formula; symmetry; functional; result
LiScCu2Al4; I4/mmm; r²SCAN; net transport spin polarization along the majority-spin direction 0.0 %
ZrNb7; P4/mmm; r²SCAN; magnetization M 0.00 μB per atom